DFT (r2SCAN) run on Pt (Fm-3m), interstitial P, most stable site, P next to 6 Pt, P taken from P2 gas (remark: not checked against measurements; run without spin, though r2SCAN would give the crystal moments) finished: heat of solution without zero-point correction = -0.46 eV, ZPE-corrected solution energy = -0.40 eV
ωB97M-V with measured sublimation enthalpies run on reaction Co(acac)2(g) + 4 Zn(C2H5)2(g) → Co(s) + 4 Zn(g) + 2 CH3CCH(g) + 8 C2H4(g) + 4 CO(g) + 7 H2(g), acac: acetylacetonate (remark: this method missed its lab check) finished: ΔrH(298 K) = 15.48 eV
DD-RSH-CAM run on zinc-blende aluminium phosphide (F-43m), gold in an interstitial position (remark: a lower state may be missing; a further charge may be stable; this method missed its lab check) finished: maximum stable charge state, q_max = 1 e, minimum stable charge state = -1 e
r²SCAN ΔSCF on r²SCAN+rVV10 geometries run on hydroxylated m-HfO2(001) at a bridging OH coverage of 7.6 nm⁻², surface O atom (bonded to O and 3 Hf; 3.4 Å below the adsorbate-free surface's top heavy atom) beside reacted F2 (split into 2 × F (on Hf)), adsorbed at a surface density of 0.95 × 10¹⁴ per cm² (remark: its lab check passed, but had no case like this; other products may be lower; less sure, as electrons probably drifted into a level that the hole pulls down) finished: O 1s binding energy (referenced to the vacuum level of the adsorbate-free surface, calibrated to one measured line) = 537.96 eV, O 1s CLS relative to the substrate component = 2.66 eV, final-state contribution to the O 1s core-level shift relative to the substrate peak = 0.15 eV
ωB97M-V/SMD//B3LYP-D4 run on the third transition state in the aqueous cleavage of the Si-O bond of Si(OSiH3)3-OH (a cluster model of SiO2) by water (helped by H2PO4⁻), 3 further explicit waters, etchant at 1 mol/L, associative path; at this point: H transfer finished: Si–O(leaving group) Wiberg bond index = 0.52, intrinsic atomic orbital (IAO) charge on the Si center = 1.85 e, IAO partial charge of the leaving oxygen atom = -0.81 e
hybrid DFT (HSE06) run on beta-Si3N4 (P63/m), Pd on Si's site, charge 0, spin 1, about C1 symmetry, nucleus: N with 2 Si at 1.72 to 1.73 Å and 1 Pd at 1.98 Å, 1.98 Å from the atom with the most spin (remark: the ground state is unsure) finished: ¹⁴N A-tensor eigenvalue of smallest magnitude = 3.23 MHz, ¹⁴N principal hyperfine coupling constant (middle by magnitude) = 4.51 MHz, largest-magnitude principal component of the nitrogen-14 hyperfine interaction = 13.8 MHz, core-polarization correction to the ¹⁴N Fermi-contact hyperfine coupling = -3.44 MHz
optB88-vdW//rev-vdW-DF2 run on reaction Ru(C6H6)(chd)* + O* → Ru(cyclo[CCHCHCHCHCH])(chd)* + OH* on Ru(10-15) precovered with 5.9 O per nm², 1.69 nm² cell, chd: 1,3-cyclohexadiene (remark: the same calculation in rev-vdW-DF2 missed its lab check on clean surfaces' barriers; the layer rearranges into a higher form than its reference, and a lower one may exist; the search may have missed a lower arrangement of the layer; the clean surface's cell may differ in width) finished: ΔEa,app (covered − clean), with gas-phase reference states = 1.50 eV
LAK run on C on O's site in a stack of monoclinic HfO2(010) between TiN(001) electrodes with 3.7 more O per nm², 9.9 Å from the electrode's outer plane at interface 1, in the monoclinic HfO2, at a site bonded to 3 Hf, 9.4×10¹³ per cm² (remark: one site in one model) finished: charge state adopted at the electrode's Fermi energy = -1 e, Bader electron transfer from the defect to the electrode = -0.45, QTAIM atomic charge of C = -1.54 e